First-principles data

At the PBEsol + dilute-defect thermodynamics level, tetragonal niobium trialuminide (No. 139) (off-stoichiometric, +0.2 at.% Al, Strukturbericht D0_22) (remark: the same calculation in r2SCAN missed its lab check on diffusion in compounds) shows a Q<sub>eff</sub> for basal-plane diffusion via Al vacancies at 300 °C, E<sub>f</sub> + E<sub>m</sub> of 3.46 eV, an apparent basal-plane diffusion activation energy at 300 °C, Al antisite–vacancy complex mechanism, formation plus migration of 4.72 eV, an apparent basal-plane diffusion activation energy at 300 °C, Nb antisite–vacancy complex mechanism, formation plus migration of 7.61 eV and an in-plane (basal) effective diffusion activation energy for interstitial Al at 300 °C, sum of formation and migration energies of 4.29 eV. At the optB88-vdW//rev-vdW-DF2 level, the reaction Mo(N(CH3)2)2* → Mo(CH3NCH2)(N(CH3)2)* + H* on Mo/N-terminated β-Mo2N(001) (remark: the same calculation in rev-vdW-DF2 missed its lab check; the barrier may be too low, as DFT didn't follow the whole path) shows an activation energy from the adsorbed reactant of 0.73 eV. At the transition-state theory on ωB97M-V//r²SCAN+rVV10 level, the reaction O-H* + Hf(NMe2)4 → O-Hf(NMe2)3* + HNMe2 (Hf(NMe2)4 = tetrakis(dimethylamido)hafnium) at a full inhibitor layer of 2,2,6,6-tetramethyl-3,5-heptanedione (enol) (bound by Hthd + OH* → C11H19O2* + H2O; 1.4 per nm²), less one molecule per cell, on amorphous SiO2 with 4.1 OH per nm² (1.45 nm² cell, gas at 10 Pa) (remark: not checked against measurements; from a constrained structure, not a true saddle; one patch of a glass that a learned potential made; the slab has a lower form; with estimated vibrations) shows an E<sub>a</sub>(from adsorbed state, 250 °C) in the Arrhenius rate law of 0.24 eV, a log10 of the rate constant from the adsorbed state in s⁻¹ at 250 °C of 10.8 and a base-10 logarithm of the reactive sticking coefficient, 250 °C of -0.3. At the rev-vdW-DF2 level, an adatom of fluorine on the (110)-oriented tungsten surface (fluorine coverage of 1.8 nm⁻², most stable position) shows a vertical offset of F above the highest atoms of the clean substrate of 1.70 Å, a F–W NN distance of 2.16 Å and a partial charge on F from Bader analysis of -0.71 e. According to TASK, a regular O atom (as a self-trapping site) near the interface of amorphous HfO2 on amorphous In3GaZn2O8 (d = 6.2 Å from interface 2 into a-HfO<sub>2</sub>, local coordination 2 × Hf) (remark: one site in one model; shallow levels aren't counted) has a stable charge state q for any E<sub>F</sub> in the a-In<sub>3</sub>GaZn<sub>2</sub>O<sub>8</sub> gap of 0.00 e. At the HSE06 level, a potassium dopant on a silicon site (KSi) in β-trisilicon tetranitride shows an emission FWHM at 300 K for electron capture in charge state -2 of 0.70 eV. According to LAK ΔSCF on r²SCAN geometries, an In atom (with a share of the trapped electrons; neighbours O at 2.10, 2.13 and 2.25 Å; nearest metal In at 3.03 Å; 3.24 Å from the defect) at an O vacancy holding one H (charge -1; as H on metal; the missing O was bonded to 2 Ga and 2 Zn; nearest metals Ga at 1.8 Å, Zn at 2.5 Å, Ga at 2.9 Å, In at 3.3 Å and Zn at 3.5 Å) in low-density amorphous InGaZnO<sub>4</sub> (5.24 g/cm³) (remark: not checked against measurements; a learned potential made the glass; it may ionize in a larger cell; metals trap two of the electrons, and in HSE06 such forms are almost never as stable as charge +1; includes a lasting rearrangement of the glass; without the cell's charged background, about 0.2 eV higher per unit of positive charge) has an In 3d core-level shift (CLS) from the mean In binding energy in the pristine film of -1.04 eV. According to PBEsol, silicon impurity at the (10-13)[1-210] symmetric tilt boundary in hexagonal close-packed ruthenium (1 solute atom per 0.67 nm²) (remark: only its sign in r2SCAN was checked against measurements) has a solute-induced change in the work of separation per solute atom in the Rice-Wang model, lowest-energy site on either fracture surface (negative = embrittling) of -0.90 eV. According to transition-state theory on r²SCAN+rVV10, the reaction Ge2H5* → GeH* + GeH4(g) (elimination from an adsorbed fragment; the group's GeH3 leaves with one of its own H atoms) at two bonded surface atoms (Si-Ge2H5 and Si-H) on otherwise H-covered Si(110) (1.25 nm² cell) (remark: not checked against measurements; the products lie above the transition state) has a log₁₀ of the first-order rate constant for barrier crossing at 400 °C, in s⁻¹ of 1.9, a log₁₀ of the first-order rate constant for barrier crossing at 600 °C, in s⁻¹ of 4.5, a log₁₀ of the first-order rate constant for barrier crossing at 800 °C, in s⁻¹ of 6.2 and a log₁₀ of the first-order rate constant for barrier crossing at 1000 °C, in s⁻¹ of 7.3. At the r2SCAN level, an O atom (bonded to 1 In, 1 Ga and 1 Zn; 3.73 Å from the defect) at interstitial H (charge -1; as a hydroxyl; nearest metals Zn at 2.6 Å, In at 2.6 Å, In at 2.7 Å, Ga at 3.0 Å and Ga at 3.1 Å) in amorphous oxide with a metal composition of In:Ga:Zn = 1:3:2 (remark: not checked against measurements; a learned potential made the glass; metals trap two of the electrons, and in HSE06 such forms are almost never as stable as charge +1; without the cell's charged background, about 0.2 eV higher per unit of positive charge; with the core hole its sign may differ) shows an initial-state contribution to the O 1s binding energy shift from the average over O atoms in the defect-free film of 0.00 eV and an initial-state O 1s core-level binding energy shift relative to the same atom in the defect-free structure of -0.14 eV. At the HSE06 level, an N vacancy near the SiO<sub>2</sub>/Si<sub>3</sub>N<sub>4</sub> interface (d = 6.2 Å from interface 2 into a-Si<sub>3</sub>N<sub>4</sub>, local coordination 3 × Si) (remark: one site in one model; a metastable level; the glass itself may hold the carrier; includes a wider rearrangement of the stack; not converged with the cell's size; this method missed its lab check; includes rebonding) shows a vertical charge transition level above the VBM of amorphous Si<sub>3</sub>N<sub>4</sub> (charge +3 → +2) of 2.51 eV, a Franck-Condon shift in the final state of the +3 → +2 charge transition of 1.82 eV and a mass-weighted displacement ΔQ between charge states +3 and +2 of 5.9 amu^½ Å. According to RPBE ΔSCF on r²SCAN+rVV10 geometries, a surface Ta atom (bonded to 5 N, and to N of the adsorbate; 0.5 Å below the adsorbate-free surface's top heavy atom; one of 2 alike) beside intact adsorbed NH2 on distorted form of the adsorbate-free c-TaN(100) surface (at a coverage of 0.65/nm²) (remark: its lab check passed, but had no case like this; the thin slab distorts; the surface is metastable, as it has a lower form; the slab is probably too thin, so it may be 0.4 eV off; its calibration, in a metal, may not carry over) has a Ta 4f7/2 binding energy (referenced to the Fermi level, calibrated to one measured line) of 23.64 eV. According to rev-vdW-DF2, the F-precovered (14.5 atoms/nm²) Si termination of tetragonal MoSi<sub>2</sub>(112) with one H adatom added (supercell area of 1.24 nm²) (remark: this method missed its lab check on clean surfaces; the surface itself rearranges; the layer has a lower arrangement that the search missed; may include a further rebuilding of the surface) has a ΔE<sub>form</sub>, H<sub>2</sub>(g) reference of -0.25 eV and a weakening of adsorption relative to the clean surface (positive if weaker) of 0.27 eV. At the PBE0-D3(BJ) level, the gas-phase reaction Al(dmp)3 → Al(dmp)2 + dmp (dmp: 3-dimethylaminopropyl) shows a reactant Al-C distance to the leaving group of 2.009 Å, a reactant Al-N distance to the leaving group of 4.764 Å, a total Mayer-Wiberg bond order to the leaving ligand of 0.75, a relaxed force constant of the breaking bond of 185 N/m, a QTAIM charge of the leaving ligand in the reactant of -0.78 e and an unrelaxed electronic dissociation energy of 390 kJ mol⁻¹. According to r2SCAN, palladium on an aluminum site at an antiphase domain boundary lying on (110) in cubic nickel monoaluminide (No. 221) (shift vector 1/2[1-11], laterally offset from the ideal fault structure) (remark: not checked against measurements; the reference site may not be converged) has a ΔE<sub>seg</sub> (site adjacent to the fault plane, nearest position, negative = segregation favored) of -0.290 eV. At the r2SCAN level, the 14 O atoms (those within 4 Å of the defect) at an O vacancy holding one H (charge -1; as H on metal; the missing O was bonded to 1 In and 2 Zn; nearest metals Zn at 1.9 Å, Zn at 2.2 Å, In at 2.4 Å, In at 2.8 Å and Zn at 3.1 Å) in amorphous oxide with a metal composition of In:Ga:Zn = 2:1:3 (remark: not checked against measurements; a learned potential made the glass; it may ionize in a larger cell; metals trap two of the electrons, and in HSE06 such forms are almost never as stable as charge +1; without the cell's charged background, about 0.2 eV higher per unit of positive charge) shows a mean initial-state chemical shift in O 1s binding energy with respect to the same sites in the defect-free host of -0.09 eV. According to scalar-relativistic Hartree-Fock, an isolated pair of neutral Si and S atoms (lowest electronic state found, head-on collision, by centre-of-mass energy) (remark: not checked against measurements) has a minimum approach distance at an energy of 1 eV of 1.523 Å, a minimum approach distance at an energy of 3 eV of 1.474 Å, a minimum approach distance at an energy of 10 eV of 1.353 Å, a minimum approach distance at an energy of 30 eV of 1.169 Å, a minimum approach distance at an energy of 100 eV of 0.882 Å and a minimum approach distance at an energy of 300 eV of 0.627 Å. At the r²SCAN+rVV10 level, V/N co-substituted polar orthorhombic HfO<sub>2</sub>, V at 3.12% of the cation sublattice and N at 1.56% of the anion sublattice (0 GPa, Hf<sub>31</sub>VO<sub>63</sub>N quasirandom supercell, single configuration) (remark: not checked against measurements) shows a unit-cell parameter a of 5.236 Å, a unit-cell edge b of 5.008 Å and a unit-cell edge c of 5.039 Å. According to r2SCAN, a hydrogen interstitial defect (H<sub>i</sub>) in m-zirconium oxide (at the global minimum of its migration energy profile) (remark: a rival form or path lies close; not checked against measurements) has a lowest of the three principal elastic dipole components, charge +1, Fermi level pinned to the VBM (positive = lattice dilation) of -2.4 eV, an elastic dipole tensor, middle principal component, q = +1, E<sub>F</sub> at VBM, positive if the defect expands the lattice of 0.2 eV and a largest eigenvalue of the defect force-dipole tensor at charge +1, with the Fermi level at the valence band edge (positive when the defect expands the lattice) of 5.1 eV. According to HSE06 ΔSCF on r²SCAN+rVV10 geometries, a Cl atom (in ClMoO2; bonded to Mo) of the adsorbed product of the step Ge-H* + MoO2Cl2 → Ge-MoO2Cl* + HCl on Ge(100)-(2×1), with one H on each dimer atom (coverage 0.78 per nm²) (remark: not checked against measurements; the product may have lower forms; less sure, as electrons probably drifted into a level that the hole pulls down) has a Cl 2p3/2 BE shift (reference: Cl attached to Mo in MoO<sub>2</sub>Cl<sub>2</sub> vapor) of -2.75 eV. According to ωB97M-V//ωB97X-D3(BJ), the gas-phase dissociation CoF(CO)3⁺ → CoF(CO)2⁺ + CO (remark: not checked against measurements; far from the other functionals; a ground state's spin is unsure) has a dissociation energy (T = 0 K) of 1.08 eV. At the PBEsol on r²SCAN geometries level, Si on Cu's site at the top of the slip by 1/6[11-2] on (111) in Cu (Fm-3m) (remark: not checked against measurements) shows a ΔE<sub>seg</sub> (site adjacent to the fault plane, nearest position, negative = segregation favored) of -0.069 eV. At the r²SCAN on PBEsol geometries level, random substitution of silicon by platinum in orthorhombic platinum monosilicide (No. 62) (concentration 12% on the silicon sublattice, 6.0 per 100 sites overall) (remark: the perfect host distorts too; a cell changed shape, which a film might not allow) shows a density of states at the Fermi level of 0.27 states/(eV atom). According to r²SCAN with HSE06 band edges, a lithium interstitial defect (Li<sub>i</sub>) in triclinic hafnium zirconate (No. 2) (chemically ordered alloy) (remark: a lower state may be missing; a further charge may be stable) has an upper limit of the stable charge-state range of 1 e and a lowest stable charge state q of 0.00 e.